Simulation summary

Within DFT (PBEsol), a L12-ordered PtFe3(111) slab (6.4 Å film) is found to have a surface formation energy of 2.25 J/m^2.
The neutral V_Ge defect (site 2 of 2) in ordered Ge0.75Si0.25O2 (space group No. 10) (48-atom cell) was studied in r2SCAN+D3(BJ)-ATM, where its net magnetic moment of the simulation cell (spin only) equals 4 μB and its largest local magnetic moment (spin contribution) equals 0.661 μB.
Within r2SCAN meta-GGA, the Mg_Li defect in rock-salt lithium chloride (1 in 27) is found to have a cell length a of 5.156 Å, an average of the 6 shortest interatomic distances from the doping site of 2.743 Å and a relative variation of the volume per atom of 2.584 %.
A nanosheet of PtSn2S3Se3 (space group No. 8) (2 layers) was studied in DFT-LDA (remark: doubtful), where its valence band maximum below the vacuum level equals 5.87 eV.
Within DFT (PBEsol), a (100) slab of tantalum diphosphide (TaP2) (space group No. 12) (7.7 Å film) is found to have an electron work function of 3.92 eV.
Within AM05, the neutral V_Sn defect in ilmenite-type manganese metastannate (40-atom cell, from the pure elements) (remark: doubtful: it includes the strain energy of another functional's geometry) is found to have a formation energy E_f of 1.60 eV.
The Co_In defect in iron diindium tetrasulfide (FeIn2S4) (space group No. 227) (12.5% Co) was studied in DFT (PBE), where its DOS near E_F (about ±0.4 eV) equals 0.420 states/eV per atom, its spin polarization around the Fermi energy equals -82.07 %, its net magnetic moment of the simulation cell (spin only) equals 16 μB and its largest local magnetic moment (spin contribution) equals 3.279 μB.
ordered In0.4Ga0.4Al0.2As0.4P0.6 (space group No. 8) was studied in SevenNet-l3i5 (machine-learned potential), where its modulus of rigidity (Hill average) equals 34.47 GPa, its Young's modulus E in the Hill approximation equals 86.97 GPa, its ω_max(Γ) of the simulation cell equals 397.6 1/cm and its mixing energy relative to In2Ga2AlP5 and In2Ga2AlAs5 in the Cm structure equals -2.092 meV atom⁻¹.
A nanosheet of carbon (C) was studied in DFT (PBE) (remark: doubtful), where its electron work function equals 4.25 eV.
The neutral Se_Sb defect (3-fold site) in a sheet of ordered BiSbSe1.5Te1.5 (20-atom cell, from the pure elements) was studied in PET-MAD-S 1.6+D3(BJ) (machine-learned potential), where its formation energy E_f equals 1.09 eV.
a Sn2NiPtZr2(11-20) slab (space group No. 160) (4.4 Å film) was studied in DFT (PBE), where its valence band maximum below the vacuum level equals 4.13 eV.
Within TPSS, As substituting for S (site 2 of 3) in Sn4S7Se (space group R3m) (1 in 14) (remark: doubtful: the moment doesn't fit the electron count, so bands are partly filled on this k-mesh) is found to have a net magnetic moment of the simulation cell (spin only) of 0.778 μB and a largest local magnetic moment (spin contribution) of 0.184 μB.
Within r2SCAN meta-GGA, a NiCo2Si6(10-10) slab (space group No. 164) (6.6 Å film) is found to have a DOS near E_F (about ±0.2 eV) of 0.473 states/eV per atom.
YScF6 (space group Fm-3m) was studied in DFT (PBEsol) (remark: doubtful), where its directionally averaged hole effective mass (harmonic mean) equals 3.926 m₀.
Within r2SCAN meta-GGA, the neutral V_Si defect (site 2 of 2) in ordered Hf0.5Zr0.5SiO4 (space group No. 82) (60-atom cell) is found to have a net magnetic moment of the simulation cell (spin only) of 4 μB and a largest local magnetic moment (spin contribution) of 0.722 μB.
Within DFT (PBEsol), Zr3Ti3NiAl2 (space group Amm2) is found to have a ΔE_f of -0.28 eV/atom.
A nanosheet of cadmium dichloride (CdCl2) (space group No. 166) (3 layers) was studied in PBE+D3(BJ), where its valence band maximum below the vacuum level equals 7.96 eV.
The (100) surface of Ge2Si (space group Pmn21) (3.9 Å film, hydrogen-capped) was studied in DFT-LDA, where its electron affinity (EA) equals 3.04 eV.
an AlCuAg2(010) slab (space group No. 8) (8.9 Å film) was studied in r2SCAN meta-GGA, where its surface formation energy equals 1.30 J/m^2.
Within DFT (PBE), the Br_Cl defect in PbFCl-type BaFCl (1 in 8) is found to have a cell length a of 4.459 Å, a unit cell dimension c of 7.380 Å, an average of the 9 shortest interatomic distances from the doping site of 3.400 Å and a relative variation of the volume per atom of 1.174 %.
A sheet of Ga2TeSe (space group Cm) (2 layers) was studied in r2SCAN+D3(BJ) (remark: doubtful), where its valence band maximum below the vacuum level equals 5.55 eV.
Within PW91, an ordered Mg0.25Cd0.5Zn0.25Te(010) slab (space group No. 8) (9.2 Å film) is found to have a valence band maximum below the vacuum level of 5.47 eV.
Within DFT (PBE), a NiPtGeSi(010) slab (space group No. 26) (6.0 Å film) is found to have an electron work function of 4.66 eV.
Within revPBE+D3(BJ), the (010) surface of CdHg2Te3 (space group Imm2) (6.9 Å film) (remark: doubtful: the reference from which the result counts may be unsound) is found to have a surface formation energy of 0.44 J/m^2.
an In3PAsSb(11-20) slab (space group No. 156) (6.6 Å film) was studied in PBE+D3, where its valence band maximum below the vacuum level equals 4.82 eV.
The neutral V_N defect (site 2 of 3) in Al3InN3P (space group No. 8) (24-atom cell, from the pure elements) was studied in PBE+D3 (remark: doubtful: it includes the strain energy of another functional's geometry), where its formation energy E_f equals 2.71 eV.
Within r2SCAN meta-GGA, a nanosheet of boron nitride (BN) (space group No. 42) (3 layers) is found to have a valence band maximum below the vacuum level of 5.93 eV.
Within DFT (PBE), the (110) surface of SnS2 (space group I-42d) (8.7 Å film) is found to have a valence band maximum below the vacuum level of 6.57 eV. Experimentally, SnS2 (P-3m1) has an ionisation energy of 6.44 eV (single crystal, 300 K, slight surface contamination, possible band bending, XPS).
Ga substituting for Zn (site 1 of 2) in Mg2ZnO3 (space group P3m1) (1 in 6) was studied in DFT-LDA, where its substitutional energy equals 0.14 eV.
Within PBE+D3(BJ), a sheet of InGaSSe (space group P3m1) (4 layers) (remark: doubtful) is found to have an electron affinity (EA) of 5.36 eV.
Within DFT (PBEsol), a nanosheet of Sc6Se3Te4S2 is found to have a ΔE_f of -1.44 eV/atom.
Within DFT (PBE), a SnZnPAs(11-20) slab (space group No. 160) (6.2 Å film) is found to have an electron work function of 5.11 eV.